DFT results

compound  system  theory  remark  isotropic ²⁷Al HFCC [MHz]  ²⁷Al anisotropic hyperfine constant b (A∥ = a + 2b) [MHz]
α-Al$_2$O$_3$  germanium–zinc defect pair (Ge$_{Al}$–Zn$_{Al}$), charge -1, spin 1/2, about C3 symmetry, nucleus: Al with 6 O at 1.83 to 1.99 Å, 2.82 Å from the atom with the most spin, mean of 3 alike  DD-PBE0 on HSE06 geometries  this charge is never the stable one; the isotropic part lacks core polarization  -4.45  0.50
AlN  scandium–hydrogen defect pair (Sc$_{Al}$–H$_{i}$), charge 0, spin 1/2, about Cs symmetry, nucleus: Al with 4 N at 1.88 to 1.90 Å, 3.95 Å from the atom with the most spin, mean of 2 alike  DD-PBE0 on HSE06 geometries  this charge is never the stable one; the isotropic part lacks core polarization  24.8  2.77